First-principles data

BaCu$_{2}$Al$_{3}$ (Cmcm), neutral Cu vacancy, 24-atom supercell, elemental reference states by HSE06 (remark: doubtful: it includes the strain energy of another functional's geometry) -> defect formation energy 1.55 eV
BaMg6Ga4 (P-6m2), neutral Mg vacancy (11-fold site), 33-atom cell, from the pure elements by HSE06 (remark: doubtful: it includes the strain energy of another functional's geometry) -> defect formation energy 1.27 eV
V$_{12}$Ga$_{3}$Sn (Pmmm), neutral vanadium vacancy (site 4 of 5), 32-atom supercell, elemental reference states by r2SCAN+SOC -> defect formation energy 1.93 eV
Mg$_{3}$Y$_{3}$AgCuZn (P$\bar{6}$), neutral Zn self-interstitial, 27-atom supercell, elemental reference states by HSE06 (remark: doubtful: it includes the strain energy of another functional's geometry) -> defect formation energy 0.73 eV
Si$_{2}$Te, neutral Si vacancy (next to 2 Si and 2 Te) in a sheet, 24-atom simulation cell, Si-rich chemical potentials by WC (remark: doubtful: it includes the strain energy of another functional's geometry) -> defect formation energy 0.79 eV
La$_{2}$Rh$_{4}$AgAs$_{3}$ (P$\bar{4}$m2), neutral Rh vacancy (site 1 of 3), 30-atom supercell, elemental reference states by MACE-MPA-0 (machine-learned potential) -> defect formation energy 1.39 eV
Ru$_{2}$Co$_{2}$PtAl$_{5}$ (P4mm), neutral Al vacancy (site 1 of 5), 40-atom supercell, elemental reference states by r2SCAN+rVV10 -> defect formation energy 2.90 eV
YPtAu$_{2}$ (I$\bar{4}$m2), neutral Pt-on-Y antisite defect, 36-atom supercell, elemental reference states by PET-OMat-S (machine-learned potential) -> defect formation energy 3.11 eV
Sr3Gd4O9 (R3), neutral Sr vacancy (site 1 of 3), 32-atom cell, from the pure elements by HSE06 (remark: doubtful: it includes the strain energy of another functional's geometry) -> defect formation energy 8.98 eV
BaMg$_{4}$In$_{8}$ (C2/m), neutral In-on-Mg antisite defect (site 1 of 2), 26-atom supercell, elemental reference states by GAM (remark: doubtful: it includes the strain energy of another functional's geometry) -> defect formation energy 0.36 eV
TaRhCoZn (F-43m), neutral Ta-on-Co antisite, 32-atom cell, from the pure elements by SevenNet-0 (machine-learned potential) -> defect formation energy 0.72 eV
Sn$_{5}$Ge$_{2}$Si$_{5}$ (P1), neutral Ge vacancy (next to 2 Si and 2 Sn), 24-atom supercell, elemental reference states by HSE06 (remark: doubtful: it includes the strain energy of another functional's geometry) -> defect formation energy 2.58 eV
HfV$_{8}$W$_{3}$ (P3m1), neutral W vacancy (next to 3 Hf, 12 V and 1 W), 36-atom supercell, elemental reference states by PET-OMat-S (machine-learned potential) -> defect formation energy 4.71 eV
Sr3InO (Pm-3m), neutral O vacancy, 40-atom cell, from the pure elements by r2SCAN+D4 -> defect formation energy 6.54 eV
Sc$_{6}$PtTe$_{2}$ (P31m), neutral Sc self-interstitial, 27-atom supercell, elemental reference states by r2SCAN -> defect formation energy 3.39 eV
La$_{7}$Bi$_{3}$N$_{2}$ (I4/mmm), neutral Bi vacancy (12-fold site), 24-atom supercell, elemental reference states by WC (remark: doubtful: it includes the strain energy of another functional's geometry) -> defect formation energy 4.23 eV
Pd$_{7}$Ge (Fm$\bar{3}$m), neutral Pd vacancy (next to 12 Pd), 32-atom simulation cell, Pd-rich chemical potentials by vdW-DF2 -> defect formation energy 0.77 eV
Nb$_{2}$TiC$_{3}$ (C2/m), neutral Nb vacancy (site 3 of 3), 36-atom supercell, elemental reference states by r2SCAN+SOC (remark: doubtful: it includes the strain energy of another functional's geometry) -> defect formation energy 5.44 eV
mercury diiodide, neutral I vacancy (site 1 of 3) in a sheet, 24-atom simulation cell, Hg-rich chemical potentials by PBEsol -> defect formation energy 1.31 eV
Bi3InS6 (Cmc21), neutral Bi vacancy (site 1 of 2), 40-atom cell, from the pure elements by HSE06 (remark: doubtful: it includes the strain energy of another functional's geometry) -> defect formation energy 3.71 eV
Hg$_{2}$TeBr$_{3}$ (P2$_{1}$/c), neutral Te vacancy, 24-atom supercell, elemental reference states by PET-OMat-S+D3(BJ) (machine-learned potential) -> defect formation energy 1.23 eV
YCu$_{6}$Ge$_{2}$ (P4/mmm), neutral Cu-on-Ge antisite defect, 36-atom supercell, elemental reference states by HSE06 (remark: doubtful: it includes the strain energy of another functional's geometry) -> defect formation energy 0.75 eV
Ta$_{2}$VO$_{6}$ (P$\bar{3}$1m), neutral vanadium self-interstitial, 27-atom supercell, elemental reference states by WC (remark: doubtful: it includes the strain energy of another functional's geometry) -> defect formation energy 0.49 eV
WMoS$_{3}$Te (R3m), neutral S vacancy (site 3 of 3), 24-atom supercell, elemental reference states by r2SCAN+rVV10 -> defect formation energy 3.90 eV
Cu6NbO8 (Fm-3m), neutral O vacancy, 30-atom cell, from the pure elements by r2SCAN -> defect formation energy 1.32 eV
zinc metasilicate (Pnma), neutral O vacancy (4-fold site), 40-atom supercell, elemental reference states by SevenNet-l3i5 (machine-learned potential) -> defect formation energy 5.19 eV
InGa$_{3}$Al$_{2}$As$_{6}$ (P1), neutral Li at an interstitial site, 36-atom supercell, elemental reference states by LDA (remark: doubtful: it includes the strain energy of another functional's geometry) -> defect formation energy 0.01 eV
NaScAs$_{2}$O$_{7}$ (C2), neutral As vacancy, 33-atom supercell, elemental reference states by LDA (remark: doubtful: it includes the strain energy of another functional's geometry) -> defect formation energy 8.31 eV
In$_{5}$AlN$_{5}$As (P1), neutral O at an interstitial site, 24-atom supercell, elemental reference states by LDA (remark: doubtful: it includes the strain energy of another functional's geometry) -> defect formation energy -1.03 eV
AgNi$_{5}$Te$_{8}$ (I$\bar{4}$m2), neutral Ag-on-Te antisite defect (next to 4 Ni), 28-atom supercell, elemental reference states by SevenNet-0 (machine-learned potential) -> defect formation energy 1.31 eV
SrMg$_{4}$AgZn$_{2}$ (R$\bar{3}$m), neutral Zn self-interstitial, 32-atom supercell, elemental reference states by SOGGA (remark: doubtful: it includes the strain energy of another functional's geometry) -> defect formation energy -0.48 eV
BaMgAuAg (R3m), neutral Ba vacancy, 32-atom cell, from the pure elements by PET-MAD-S 1.6 (machine-learned potential) -> defect formation energy 2.68 eV